DFT results

## Ag₃AuIn₂ (Amm2, #38)
DFT (r2SCAN) results
energy of formation: -0.1 eV/atom

## Al2PAs (R-3m)
PET-OMat-S (machine-learned potential) results
energy of formation: -0.3 eV/atom

## BGaNP (Pmc2₁, #26)
BEEF-vdW results
energy of formation: -0.3 eV/atom

## AuCuZr₄ (Cmmm, #65)
vdW-DF3-opt2 results
energy of formation: -0.3 eV/atom